Simulation summary

According to WC, a (11-20) slab of trigonal InGaAlP₃ (space group P3m1) (4.0-Å-thick slab) (remark: doubtful: it includes the strain energy of another functional's geometry) has a surface energy of 0.6 J/m².
According to PBEsol, a (110) slab of zinc blende gallium(III) phosphide (space group F-43m) (9.6-Å-thick slab) has a surface energy of 0.9 J/m². Measurements on it find a surface energy of 1.5 J/m² (single crystal, (110) face, indentation bend fracture).
At the PBE level, the (100) surface of Sr2HfTiO6 (space group I4/m) (8.4 Å film) (remark: doubtful: it includes the strain energy of another functional's geometry) shows a surface energy of 1.1 J/m².
According to PBE, a (0001) slab of β-tin(IV) nitride (space group P6₃/m) (6.9-Å-thick slab) has a surface energy of 1.5 J/m².
According to PBE, the (110) surface of cubic BAs (space group F-43m) (15.2 Å film) has a surface energy of 1.4 J/m².
According to PBEsol, the (11-20) surface of PtAu (space group P-6m2) (9.7 Å film) has a surface energy of 1.6 J/m².
According to MACE-MPA-0 (machine-learned potential), a (10-10) slab of wurtzite aluminium phosphide (space group P6₃mc) (16.7-Å-thick slab) has a surface energy of 0.8 J/m².
At the PBE level, the (111) surface of Ca2OsH6 (space group Fm-3m) (8.3 Å film) (remark: doubtful: it includes the strain energy of another functional's geometry) shows a surface energy of 0.5 J/m².
According to PET-OMAD-S (machine-learned potential), a (001) slab of orthorhombic CoWP (space group Pnma) (13.5-Å-thick slab) has a surface energy of 2.6 J/m².
At the SevenNet-l3i5 (machine-learned potential) level, a (100) slab of orthorhombic Ni₃Fe (space group Pmmn) (4.0-Å-thick slab) shows a surface energy of 1.8 J/m².
At the PBEsol level, a (110) slab of cubic lanthanum monoxide (space group Fm-3m) (7.2-Å-thick slab) shows a surface energy of 1.5 J/m².
At the SevenNet-0 (machine-learned potential) level, a (11-20) slab of trigonal CdZnNF (space group P3m1) (5.1-Å-thick slab) shows a surface energy of 0.5 J/m².
According to PBEsol, the (100) surface of Cd3SeTe2 (space group I-4m2) (4.5 Å film) has a surface energy of 0.3 J/m².
According to PBE, a (001) slab of K2NiF4-type Sr₂MnO₄ (18.8-Å-thick slab) (remark: not the ground state) has a surface energy of 0.5 J/m².
At the MACE-MPA-0 (machine-learned potential) level, a (110) slab of lime (calcia) (3.4-Å-thick slab) shows a surface energy of 1.2 J/m². In the lab, CaO (Fm-3m) shows a mean surface energy of 1.37 J/m² (powder, 296 K, surface enthalpy from heat of solution, heat of dissolution).
At the revPBE+D3 level, a (11-20) slab of rhombohedral CdZnSeTe (space group R3m) (15.3-Å-thick slab) (remark: doubtful: it includes the strain energy of another functional's geometry) shows a surface energy of 0.5 J/m².
At the PBE level, a (100) slab of orthorhombic Pd₂InSb (space group Pmma) (10.5-Å-thick slab) shows a surface energy of 0.5 J/m².
At the PBEsol level, the (110) surface of LiIrGa2 (space group Fm-3m) (8.5 Å film) shows a surface energy of 1.2 J/m².
At the LDA level, a (001) slab of tetragonal zirconium monosulfide (space group P4/nmm) (10.7-Å-thick slab) shows a surface energy of 0.5 J/m².
At the r2SCAN level, a (010) slab of orthorhombic nickel monosilicide (space group Pmmn) (9.8-Å-thick slab) shows a surface energy of 1.8 J/m².
At the PET-OMAD-S (machine-learned potential) level, a (11-20) slab of wurtzite indium(III) arsenide (8.5-Å-thick slab) shows a surface energy of 0.5 J/m². In experiments on InAs (F-43m), the surface energy is 0.43 J/m² (single crystal, (110) face, indentation).
According to SevenNet-0 (machine-learned potential), the (100) surface of NaMnP (space group P4/nmm) (11.1 Å film) has a surface energy of 0.8 J/m².
At the vdW-DF-cx level, the (10-10) surface of Hf3Sb2S3 (space group P-62m) (12.5 Å film) (remark: doubtful: it includes the strain energy of another functional's geometry) shows a surface energy of 1.4 J/m².
According to r2SCAN, a (11-20) slab of trigonal Ti₃AlN₄ (space group P3m1) (4.8-Å-thick slab) has a surface energy of 1.6 J/m².
At the PBE level, a (110) slab of cubic NiCoAl (space group F-43m) (7.8-Å-thick slab) shows a surface energy of 1.4 J/m².
According to r2SCAN+rVV10, a (100) slab of monoclinic NbMoAs₄ (space group C2/m) (12.6-Å-thick slab) (remark: doubtful: it includes the strain energy of another functional's geometry) has a surface energy of 0.5 J/m².
At the r2SCAN level, a (100) slab of orthorhombic RuGeS (space group Pmn2₁) (4.5-Å-thick slab) (remark: doubtful: it includes the strain energy of another functional's geometry) shows a surface energy of 1.5 J/m².
At the PBEsol level, the (110) surface of ThPdSn (space group F-43m) (14.2 Å film) shows a surface energy of 1.5 J/m².
According to WC, the (11-20) surface of RuNi (space group R-3m) (9.1 Å film) (remark: doubtful: it includes the strain energy of another functional's geometry) has a surface energy of 2.9 J/m².
At the PW91 level, a (11-20) slab of hexagonal Fe₂SeTe (space group P-6m2) (7.8-Å-thick slab) (remark: doubtful: it includes the strain energy of another functional's geometry) shows a surface energy of 0.3 J/m².
According to LDA, a (010) slab of monoclinic GaAl₃N₄ (space group Cm) (4.7-Å-thick slab) (remark: doubtful: it includes the strain energy of another functional's geometry) has a surface energy of 2.5 J/m².
At the PBE level, the (110) surface of VFeCoSi (space group F-43m) (6.0 Å film) shows a surface energy of 2.2 J/m².